Simulation summary

crystal	case	theory	remark	result
free-standing (011) slab of polar orthorhombic (Pca21) Hf$_{0.5}$Zr$_{0.5}$O$_2$ with 8 cation layers	polar axis c, Hf and Zr in alternate planes, with 1 × (3 O replaced by 2 N) on each face per 37 Å² cell	LDA on r2SCAN+rVV10 geometries	not checked against measurements	energy of the crystal that it was cut from relative to the bulk monoclinic (P21/c) phase 43.3 meV per cation; vacuum level at the polarization's positive face minus that at its negative face -0.51 eV
a free-standing (100) film of 6 cation layers cut from cubic (Fm-3m) ZrO2	bare, held to its symmetry	PBEsol on r2SCAN+rVV10 geometries	not checked against measurements	energy of the crystal that it was cut from relative to the bulk monoclinic (P21/c) phase 143.3 meV per cation
a free-standing (110) film of 2 cation layers cut from tetragonal (P42/nmc) HfO2	indexed on a 3.6 × 3.6 × 5.2 Å cell, bare, held to its symmetry	one-shot HSE06 on r2SCAN+rVV10 orbitals and geometries	not checked against measurements	energy of the crystal that it was cut from relative to the bulk monoclinic (P21/c) phase 155.5 meV per cation